Simulation summary

optB88-vdW//rev-vdW-DF2 gives the step in which adsorbed CH₃NCH and adsorbed O react to give adsorbed CH₃NC and adsorbed OH on Mo(321) (remark: not checked against measurements) a reaction energy (each species adsorbed separately) of 0.34 eV. optB88-vdW//rev-vdW-DF2 gives the reaction Ru(C2H5)(CO)* → Ru(CO)* + C2H5* on Ru(10-11) (remark: this method puts whole depositions too far uphill) a reaction energy (each species adsorbed separately) of -0.10 eV.